First-principles data

Q: What does r2SCAN on HSE06 geometries give for the complex formed by substitutional Mg and a lattice vacancy in cubic diamond (carbon) (charge -1, spin 3/2, about C2h symmetry, nucleus: C with 3 C at 1.50 to 1.51 Å and 1 Mg at 2.06 Å, 2.77 Å from the atom with the most spin, mean of 2 alike) (remark: the ground state is unsure; in a test radical the isotropic part was over 25% off the all-electron value)?
A: The isotropic ¹³C hyperfine coupling a is 29.3 MHz and the axial ¹³C hyperfine coupling b (A∥ = a + 2b) is 9.28 MHz.

Task: estimate the PBEsol on HSE06 geometries result for a Pd-for-Si substitution in 4H-silicon carbide (P6₃mc, No. 186) (4H polytype, charge 0, spin 1, on the hexagonal site of Si, about Cs symmetry, nucleus: C with 3 Si at 1.86 to 1.89 Å and 1 Pd at 2.03 Å, 2.03 Å from the atom with the most spin, mean of 2 alike) (remark: the ground state is unsure).
Answer: isotropic ¹³C hyperfine coupling a 4.25 MHz, axial ¹³C hyperfine coupling b (A∥ = a + 2b) 4.69 MHz and net spin on the atom (in its Voronoi cell) 0.128 electrons